* cluster of 6 Ti atoms on the bare monoclinic HfO2(-111) surface, most favorable adsorption geometry found, cluster unreacted with the surface: PBEsol (remark: the same calculation in r2SCAN+rVV10 missed its lab check; rests on an intact structure that is metastable against reacting with the surface) energy per atom to break the cluster up completely into isolated adatoms on the surface 1.53 eV, detachment energy of one atom to an isolated adatom 2.58 eV, formation energy per metal atom (reference: bulk metal) 1.11 eV, energy released per atom on forming the adsorbed cluster from free gas-phase atoms (positive if exothermic) 4.71 eV, splitting energy into 4-atom + 2-atom adsorbed clusters 2.85 eV, splitting energy into 3-atom + 3-atom adsorbed clusters 2.24 eV
* reaction AlH3(N(CH3)3)* → AlH2(N(CH3)3)* + H* on Al-terminated θ-CuAl2(001) precovered with 0.5 iPr-amd per nm², 1.83 nm² cell, iPr-amd: N,N'-diisopropylacetamidinate: optB88-vdW//rev-vdW-DF2 (remark: the same calculation in rev-vdW-DF2 missed its lab check on clean surfaces' barriers) activation energy from the adsorbed reactant 0.70 eV, transition-state energy relative to the gas-phase reactant -0.95 eV
* β-Si3N4(0001) surface with 6.0 Cl atoms and 6.0 NH groups per nm², etch step (*N)2(*NH)SiCl + HCl(g) → (*N)(*NH)SiCl2 + *NH (HCl breaking the Si-N back bond (to *N)), 1.50 nm² supercell: RPBE//r2SCAN+rVV10 (remark: not checked against measurements) energy change on adsorption of the intact reactant (negative if bound) 0.03 eV, E(product) − E(separated reactants) at the best site found 1.39 eV
* aqueous Si(OSiH3)2(OCH3)-OSiH3 + H3PO4 reaction (Si–O cleavage, SiO2 cluster model), associative pathway, 3 additional explicit waters, etchant concentration 1 mol/L: r2SCAN-D4/SMD//B3LYP-D4 (remark: this method missed its lab check) relative free energy of the product complex (PC) at 25 °C, with the sum of the isolated reactants set to zero 23.3 kJ mol⁻¹